First-principles data

With r2SCAN (on a learned potential's structures, which DFT didn't relax again where its forces were small, with any size correction from that potential's own relaxations), we obtain for rhombohedral Pt6HfSc [R-3m, #166] (ion: Pt, by: vacancy, directions: 1) an activation energy for platinum migration by the vacancy mechanism along the most favourable path of 2.07 eV. Calculations on cubic SnMn3Nb12 (211) [Fm-3, #202] with DFT (r2SCAN) yield a work function Φ of 3.91 eV. Calculations on monoclinic IrPdZn2S5 [C2, #5] with r2SCAN+rVV10 (remark: the magnetic order is undecided) yield a magnetic moment of 0.03 μ_B/atom. Calculations on K2Mg2TeO6 [C2/m] with DFT (r2SCAN) yield a shear modulus μ of 47 GPa and a Young's modulus (Y) of 118 GPa. With DFT (r2SCAN), we obtain for Co3WN5 [P31m] a formation energy from the elements of 0.11 eV per atom. With DFT (r2SCAN), we obtain for orthorhombic PtZnO2 [Pbcm, #57] a formation energy from the elements of -1.04 eV per atom. Calculations on Mn6GaSiC2 [Fm-3m] with DFT (r2SCAN) yield a magnetic moment of 0.00 μ_B/atom. Calculations on orthorhombic VNbS4 [Pmma, #51] with r2SCAN+rVV10 yield a formation energy from the elements of -1.13 eV per atom. Calculations on orthorhombic Sn2SrSe5 [Pna2_1, #33] with DFT (r2SCAN) yield a formation energy from the elements of -0.87 eV per atom. With r2SCAN+U, we obtain for BaMnTaO5 [P4/mmm] a highest magnetic moment on any atom of 3.24 μB, a volume magnetization μ0M of 0.00 T and an energy advantage of parallel spin alignment over the best alternative arrangement of -83 meV per magnetic atom. With DFT (r2SCAN), we obtain for rhombohedral Mg3TeO6 [R-3, #148] a volumetric mass density of 4.47 g cm⁻³, a decomposition energy ΔEd (compound minus competing phases) of -49 meV per atom and a cohesive energy Ec of 4.78 eV per atom. When Mg3TeO6 (R-3) is measured, the density is 4.45 g/cm³ (single crystal, X-ray density, X-ray diffraction). With r2SCAN+rVV10, we obtain for tetragonal SnCd3P2S2 [I-42d, #122] a V/N of 25.1 A^3/atom. Calculations on cubic Mo2NbSc [Fm-3m, #225] with DFT (r2SCAN) (remark: the magnetic order is undecided) yield a highest magnetic moment on any atom of 0.19 μB, a volume magnetization μ0M of 0.08 T, a modulus of the electron spin polarization P(EF) of 10 % and an energy advantage of parallel spin alignment over the best alternative arrangement of 1 meV per magnetic atom. With DFT (r2SCAN), we obtain for orthorhombic TiMg3O5 [Cmme, #67] a V/N of 10.3 A^3/atom. With DFT (r2SCAN), we obtain for monoclinic Al4Y2Ba6O15 [C2, #5] a shear modulus μ of 60 GPa and a Young's modulus (Y) of 150 GPa. Experimentally, Al4Y2Ba6O15 (phase not stated) has a shear modulus of 52.9 GPa (ceramic) and a Young's modulus of 132.7 GPa (ceramic). With r2SCAN+rVV10, we obtain for orthorhombic Be2BO6N [Ama2, #40] a volumetric mass density of 2.16 g cm⁻³ and a cohesive energy Ec of 5.57 eV per atom. With r2SCAN+U, we obtain for triclinic PtNiGeO5 [P-1, #2] a formation energy from the elements of -1.29 eV per atom. With DFT (r2SCAN), we obtain for triclinic WCrCoCaSe6 [P1, #1] a volumetric mass density of 6.14 g cm⁻³, a decomposition energy ΔEd (compound minus competing phases) of 89 meV per atom, a cohesive energy Ec of 4.20 eV per atom and a density of states at the Fermi energy of 0.10 per eV per atom. With DFT (r2SCAN), we obtain for hexagonal AlMn3NbTi [P6_3mc, #186] a highest magnetic moment on any atom of 2.76 μB, a volume magnetization μ0M of 0.00 T and a modulus of the electron spin polarization P(EF) of 0.00 %. Calculations on trigonal CrMnZnTe3 [P3m1, #156] with r2SCAN+rVV10 yield a V/N of 25.5 A^3/atom. With r2SCAN+rVV10, we obtain for trigonal ScZn2LiS4 [P-3m1, #164] a magnetic moment of 0.00 μ_B/atom. Calculations on triclinic TaSe [P1, #1] with r2SCAN+rVV10 (remark: the magnetic order is undecided) yield a magnetic moment of 0.02 μ_B/atom. Calculations on triclinic FeBi2O5 [P1, #1] with r2SCAN+U+rVV10 yield a volumetric mass density of 8.60 g cm⁻³ and a decomposition energy ΔEd (compound minus competing phases) of 49 meV per atom. Calculations on monoclinic VLa6N [P2/c, #13] with DFT (r2SCAN) yield a volumetric mass density of 5.99 g cm⁻³, a cohesive energy Ec of 4.39 eV per atom and a density of states at the Fermi energy of 0.88 per eV per atom. Calculations on monoclinic AgSbTe3 [C2/m, #12] with r2SCAN+rVV10 yield a V/N of 29.4 A^3/atom. Calculations on monoclinic Sc3O5 [C2/m, #12] with DFT (r2SCAN) yield a magnetic moment of 0.00 μ_B/atom. Calculations on SrAuSnF7 [P-1] with DFT (r2SCAN) yield a formation energy from the elements of -2.74 eV per atom. With DFT (r2SCAN), we obtain for stishovite (SiO2) [P4_2/mnm, #136] a volumetric mass density of 4.27 g cm⁻³, a decomposition energy ΔEd (compound minus competing phases) of 143 meV per atom and a cohesive energy Ec of 6.33 eV per atom. Experiment gives it a density of 4.289 g/cm³ (stishovite) and a cohesive energy of 1809.7 kJ/mol, or 6.252 eV per atom (stishovite, 298 K, enthalpy of atomisation from thermochemical data). With DFT (r2SCAN), we obtain for Ti4NbAl [Pmma] a volumetric mass density of 5.07 g cm⁻³, a decomposition energy ΔEd (compound minus competing phases) of 20 meV per atom, a cohesive energy Ec of 4.97 eV per atom and a density of states at the Fermi energy of 0.78 per eV per atom. Calculations on the (100) surface of In2Ge2Te [I41/amd] with r2SCAN+rVV10 yield a work function Φ of 4.14 eV. With DFT (r2SCAN), we obtain for the (111) surface of Nb4V3Mn11 [P4/mmm] a surface energy γ of 2.13 J/m^2. With DFT (r2SCAN), we obtain for V4Co2BeB12 [Immm] a B0 of 286 GPa.